Q: What does r²SCAN give for the (111) facet of Sr2SnO4 (distrontium stannate) in Pbam, #55?
A: The IP is 4.1 eV.

Task: estimate the r²SCAN result for a (100)-oriented olivine-type magnesium thioaluminate surface.
Answer: IP 6.7 eV

Q: What does r²SCAN give for a (010)-oriented YIn3N4 surface in Cm, #8?
A: The IP is 4.6 eV.

Q: What does r²SCAN give for the (001) surface of Li2Cu4S3 in C2/m?
A: The IP is 4.5 eV.

Q: What does r²SCAN give for the (111) surface of Tl3HgBr5 in I4/mcm?
A: The IP is 6.1 eV.

Task: estimate the r²SCAN result for a (01-12)-oriented SmAgO2 surface in R-3m, #166 (remark: 4f levels left out).
Answer: IP 5.2 eV

Q: What does r²SCAN give for the (011) surface of La2OS2 in P21/c?
A: The IP is 5.1 eV.

Q: What does r²SCAN give for a (101)-oriented Ca2MnGe2O7 surface in P-421m, #113?
A: The IP is 4.4 eV.

Task: estimate the r²SCAN result for a (010)-oriented Ba2YInTe5 surface in Cmc21, #36.
Answer: IP 5.1 eV

Task: estimate the r²SCAN result for a (110)-oriented Rb2HgSiSe4 surface in I-42m, #121.
Answer: IP 3.4 eV

Task: estimate the r²SCAN result for a (001)-oriented Ba3AlAs3 surface in Cmce, #64.
Answer: IP 2.9 eV

Q: What does r²SCAN give for a (110)-oriented CdIn2GeN4 surface in Pmn21, #31?
A: The IP is 5.3 eV.

Task: estimate the r²SCAN result for the (102) surface of Mg2HgCdSe4 in I-42m.
Answer: IP 6.2 eV

Q: What does r²SCAN give for a (01-12)-oriented CaSn(BO3)2 surface in R-3, #148?
A: The IP is 7.7 eV.

Task: estimate the r²SCAN+rVV10 result for a (010)-oriented CdAlSbTe surface in Pca21, #29.
Answer: IP 5.1 eV

Q: What does r²SCAN give for the (101) facet of wulfenite (lead(II) molybdate) in I41/a, #88?
A: The IP is 6.2 eV.